Computed values

According to PBE0-D3(BJ) on r2SCAN+rVV10 geometries, the reaction Hf-O + H2 → Hf-H + H-O of one molecule with one Hf-O bond in amorphous-phase HfO2 (at the bond giving the lowest saddle point located) (remark: barely checked against measurements; a learned potential made the glass; probably about 0.2 eV too low, to judge by coupled cluster on molecules; the search is unsure in glasses with a metal; the attacked bond doesn't fully break; a higher saddle may lie on the way) has a ΔE‡ relative to the molecule's lowest minimum beside the bond of 0.64 eV. According to HSE06 at r2SCAN's lattice, a complex of a germanium dopant on a silicon site and a hydrogen interstitial defect in 4H-SiC (4H polytype, charge +1, Cs symmetry, local vibrational mode: the 2nd highest of 2, a bend or wag of H across its bond to C) has a mode frequency (harmonic) of 986 cm-1. At the scalar-relativistic r2SCAN level, an isolated neutral Xe–Xe atom pair (lowest-energy state found, separate α and β spatial orbitals) (remark: spin-contaminated, so the true ground state's may differ) shows a net unpaired electron count at an internuclear distance of 0.6 Å of 2. According to r2SCAN+rVV10, the band of the bend of SiH bonded to three Si (2 modes per cell) at the reacting site before the step H* + Cl* → HCl(g) (at neighbouring atoms of two dimers in one row (Si-H and Ge-Cl)) on 2×1 Si(001) surface (clean except at the reaction site) (cell area 2.4 nm²) has a ν̃_harm of the band's lowest-wavenumber component of 591 cm-1 and a highest harmonic normal-mode frequency within the band of 609 cm-1. At the HSE06 on r2SCAN geometries level, an O atom (bonded to 2 Ga and 1 Zn; 2.65 Å from the defect) at an O vacancy (charge 0; the missing O was bonded to 2 Ga and 1 Zn; nearest metals Ga at 1.6 Å, Ga at 1.7 Å, Zn at 2.6 Å, Ga at 3.3 Å and Zn at 3.5 Å) in low-density non-crystalline InGaZnO4 (mass density 5.24 g/cm³) (remark: such values missed their lab check; a learned potential made the glass; the sign means little, as η is near 1) shows a ¹⁷O QCC (C_Q) of -4.54 MHz. According to hybrid DFT (HSE06), a tin dopant on a sulfur site in 1T-HfS2 has a trap level E_t − E_v (0/2+) of 1.44 eV and a trap depth E_c − E_t (0/2+) of 0.40 eV. At the RPBE//rev-vdW-DF2 level, the surface reaction CO2* → CO* + O* on the Si-terminated PtSi(011) surface (axes b < a < c) (remark: not checked against measurements; the surface itself rearranges) shows a reaction energy E_rxn, non-interacting separate adsorbates of 0.22 eV. According to a collision-limit estimate on PBE0-D3(BJ) with Lindemann falloff, the gas-phase reaction CH3CH(CH3)NHCCH → CH3CHNHCCH + CH3 (remark: not checked against measurements) has a log10 of an upper bound on the rate constant in s⁻¹ at 300 °C, in 100 Pa of N2 of -11.0. At the RPBE ΔSCF on r2SCAN+rVV10 geometries level, an N atom (bonded to 2 C and Ti; one of 4 alike) of gaseous tetrakis(diethylamido)titanium (Ti(NEt2)4) (single molecule in vacuum) shows a N 1s binding energy (referenced to the vacuum level, calibrated to one measured line) of 402.34 eV and a XPS chemical shift of N 1s vs. N bonded to 3 H in NH3(g) of -3.18 eV. At the PBE0-D3(BJ) level, gaseous Cu(hfac)(thf) (hfac: hexafluoroacetylacetonato, thf: tetrahydrofuran) shows a shortest Cu-O distance, centre to ligand of 1.871 Å, a max. Cu-O bond length (central atom to ligand) of 2.129 Å, an IAO charge on the central Cu of 0.69 e and a net atomic charge of the central copper atom by Bader partitioning of 0.72 e. According to r2SCAN ΔSCF on r2SCAN+rVV10 geometries, a surface O atom (bonded to 4 Al; level with the adsorbate-free surface's top heavy atom) beside reacted SiI4 (split into I3Si (on Al and O) and I (on Al)) on pristine (0001) facet of α-phase Al2O3 (at a coverage of 0.73/nm²) (remark: its lab check passed, but had no case like this; other products may be lower) has an O 1s core-electron binding energy (CEBE) from the adsorbate-free substrate's vacuum level on a scale anchored to one measured line of 536.36 eV, an O 1s binding energy shift relative to the substrate peak of 1.02 eV, an initial-state component of the O 1s binding energy shift with respect to the substrate line of 0.95 eV and a core-hole screening contribution to the O 1s BE shift relative to the substrate signal of 0.07 eV. According to DFT (r2SCAN), a Ga atom (bonded to 4 O; 3.92 Å from the defect) at an O vacancy holding one H (charge -1; as H on metal; the missing O was bonded to 3 Ga; nearest metals Ga at 1.6 Å, In at 1.8 Å, Ga at 2.1 Å, Ga at 3.1 Å and Ga at 3.4 Å) in amorphous ternary oxide containing indium and gallium in a mole ratio of 1 to 5 (remark: such values missed their lab check; a learned potential made the glass; metals trap two of the electrons, and in HSE06 such forms are almost never as stable as charge +1) has a ⁷¹Ga NMR quadrupolar coupling parameter C_Q of 9.4 MHz and an EFG asymmetry parameter η of 0.83. According to CCSD(T)//ωB97X-D3(BJ), e + IrOCl4 → Cl + IrOCl3+ + 2e (dissociative ionization, gas phase) (remark: not checked against measurements; some of this molecule's thresholds have a large triples correction) has a thermochemical threshold at 0 K of 11.33 eV. According to DFT (r2SCAN), the 13 O atoms (those within 4 Å of the defect) at an O vacancy holding one H (charge -1; as H on metal; the missing O was bonded to 2 In and 2 Zn; nearest metals Zn at 1.9 Å, Zn at 2.0 Å, In at 2.2 Å, In at 2.4 Å and Zn at 3.3 Å) in amorphous In-Zn oxide (In:Zn = 1:2) (remark: not checked against measurements; a learned potential made the glass; it may ionize in a larger cell; metals trap two of the electrons, and in HSE06 such forms are almost never as stable as charge +1; without the cell's charged background, about 0.2 eV higher per unit of positive charge) has an average initial-state O 1s core-level binding energy shift relative to the same atoms in the defect-free structure of 0.07 eV. According to PBEsol ΔSCF on r2SCAN+rVV10 geometries, a surface Mo atom (bonded to O and 10 Mo, and to Cl of the adsorbate; 1.1 Å below the adsorbate-free surface's top heavy atom; one of 2 alike) beside reacted Si(nPr)Cl3 (split into C3H7Cl2Si (on O) and Cl (on Mo)) on 0.5 ML O(3-fold hollow)/Mo(110)-(2×1) (at a coverage of 0.89/nm²) (remark: its lab check passed, but had no case like this; other products may be lower) has a Mo 3d5/2 core-level binding energy (CLBE, Fermi-level reference, aligned to one measured peak) of 228.06 eV and a Mo 3d5/2 binding energy shift relative to the substrate peak of 0.16 eV. According to DFT (r2SCAN), an In atom (bonded to 6 O; 2.72 Å from the defect) at an O vacancy holding two H (charge +2; as one H on metal and a hydroxyl; the missing O was bonded to 1 In and 2 Ga; nearest metals In at 1.8 Å, Ga at 1.8 Å, Ga at 2.7 Å, Ga at 2.9 Å and Ga at 3.5 Å) in amorphous ternary oxide containing indium and gallium in a mole ratio of 3 to 1 (remark: such values missed their lab check, which had only other elements; a learned potential made the glass) has a ¹¹⁵In quadrupole coupling C_Q (eQV_zz/h) of 201 MHz and an EFG asymmetry parameter η of 0.60. At the r2SCAN + Boltzmann transport level, O/CoSi2(111), Si-terminated, CaF2-type substrate, one adsorbed O atom per cell (terminated with the top layer 0.77 Å above the next ((Co)) layer, surface cell area 147 Å²) (remark: this method missed its lab check on pure metals) shows a surface diffuseness 1 − p (0 = fully specular) of 0.606, a surface-scattering contribution to the resistivity–thickness product per surface, thick-film limit of 11.44 μΩ cm nm, a per-defect diffuse scattering cross section of 42.9 Å² and a defect-induced increase in the resistivity-thickness product, scaled to a defect density of 1 nm⁻² of 8.10 μΩ cm nm. According to rev-vdW-DF2//r2SCAN+rVV10, the reaction In* + TaF5(g) → [1 Ta in In's place, with 2 F adsorbed]* + InF3(g) at a top In atom (originally bonded to 5 O) on clean bixbyite In2O3(111) (1.78 nm² surface cell) (remark: not checked against measurements) has a conversion energy ΔE_conv of 0.54 eV. At the LAK level, La4C2Br5 (space group Immm) (r2SCAN structure, axes a < b < c) (remark: without dispersion, so weakly bound layers or chains may lie too far apart) shows a ballistic-limit conductance per cross-sectional area, current crossing the (001) plane of 0.0121 ×10¹⁵ S/m², a ballistic-limit conductance per cross-sectional area, current crossing the (100) plane of 0.195 ×10¹⁵ S/m², a ballistic-limit conductance per cross-sectional area, current crossing the (010) plane of 0.0527 ×10¹⁵ S/m², a ballistic-limit conductance per cross-sectional area, current crossing the (110) plane of 0.176 ×10¹⁵ S/m², a ballistic-limit conductance per cross-sectional area, current crossing the (101) plane of 0.191 ×10¹⁵ S/m² and a ballistic-limit conductance per cross-sectional area, current crossing the (011) plane of 0.0482 ×10¹⁵ S/m². According to DFT (LDA), monoclinic ZrO2, space group P21/c, with Sc on 12.5% and Ta on 12.5% of cation sites (fully relaxed, single Zr24Sc4Ta4O64 SQS) has an ε_r^S (static, mean) of 20.0, a minimum principal value of the static relative permittivity tensor at fixed strain of 16.2, a middle eigenvalue of the static dielectric tensor at fixed strain of 20.9 and a greatest principal value of the static relative permittivity tensor at zero strain change of 22.9. According to PBE0-D3(BJ)//ωB97X-D3(BJ), ion-pair production in the gas phase (e + PHBr → PBr⁺ + H⁻ + e) (remark: not checked against measurements) has a thermochemical threshold at 0 K of 11.44 eV. According to ωB97M-V//ωB97X-D3(BJ), the gas-phase dissociation SiBrI3 → SiI3 + Br (remark: not checked against measurements) has a BDE at 0 K of 3.57 eV. At the LAK on r2SCAN geometries level, an O atom (bonded to 2 In and 2 Zn; 3.17 Å from the defect) at an O vacancy holding one H (charge +1; as H on metal; the missing O was bonded to 1 In, 1 Ga and 1 Zn; nearest metals Ga at 1.6 Å, Zn at 2.0 Å, In at 2.4 Å, Zn at 3.5 Å and Zn at 3.7 Å) in a-In–Ga–Zn–O with cation ratio In:Ga:Zn = 2:1:2 (remark: such values missed their lab check; a learned potential made the glass; the sign means little, as η is near 1) shows a ¹⁷O QCC (C_Q) of -1.76 MHz. According to r2SCAN-D4//ωB97X-D3(BJ), the gas-phase electron-impact dissociative ionization MoOCl(NH2) + e⁻ → NH2⁺ + MoOCl + 2e⁻ (remark: not checked against measurements; a ground state's spin is unsure) has a thermochemical threshold at 0 K of 14.70 eV.